First-principles data

HSE06 gives Ta5Nb2MoC8 [Pm] (remark: doubtful: it includes the strain energy of another functional's geometry) an energy of mixing ΔE_mix (reference states: Ta3NbC4 and NbMo3C4, both in space group Fmm2) of 2.790 meV atom⁻¹.